Computed values

1. Hg4TeS3 in P-43m: Stillinger-Weber (force field) transverse elastic wave velocity in the polycrystal 1.623 km s⁻¹, Debye temperature from elastic constants 180.9 K